First-principles data

[HSEsol] MoCrP2 (P-6m2), ordered P-6m2 structure with 19% unlike-atom pairs (remark: doubtful: it includes the strain energy of another functional's geometry): relative energy vs. the P-6m2 ordering with 12% heteroatomic pairs = -1.601 meV atom⁻¹